DFT results

amorphous SiO2 with 4.1 OH per nm², etch step (*O)SiF3 + HCOOH(g) → *OH + SiF3(OCHO)(g) (HCOOH breaking the last Si-O back bond; once the site has reacted with 2 HF), at the Si that starts bonded to F at 1.56, F at 1.57, F at 1.57 and O at 1.60 Å, whose 1.60 Å bond breaks, 1.45 nm² cell by r²SCAN+rVV10 (remark: one patch of a glass that a learned potential made; one site of one small amorphous model; the saddle covers only a later part of the step; the surface is metastable, as it has a lower form) => transition-state shift in the cell's outward dipole moment, referenced to the surface before the step -0.10 e Å
H/Si(100)-(2×1) with H-Si-Si-H dimers, etch step (*Si)2(*SiH)SiF + HF(g) → (*Si)2SiF2 + *SiH2 (HF breaking the Si-Si dimer bond; biaxially strained by +2%), in-plane cell area of 1.23 nm² by r²SCAN+rVV10 => transition-state shift in the cell's outward dipole moment, referenced to the surface before the step 0.08 e Å, charge q on the reacting F at the TS geometry by Hirshfeld partitioning -0.10 e, charge q on the reacting H at the TS geometry by Hirshfeld partitioning 0.10 e, change in surface-normal dipole per cell with products adsorbed vs. the pre-reaction surface (outward positive) -0.01 e Å
β-Si3N4(0001) (NH2: 6.0 nm⁻², NH: 6.0 nm⁻²), etch step (*N)2(*NH)SiCl + HF(g) + H2O(g) → (*N)2(*NH)SiF + HCl(g) + H2O(g) (HF replacing Cl, with H2O as the proton's relay), in-plane cell area of 1.50 nm² by r²SCAN+rVV10 => dipole moment change Δμz per cell (z pointing out of the surface, after minus before the step, any volatile product removed) 0.00 e Å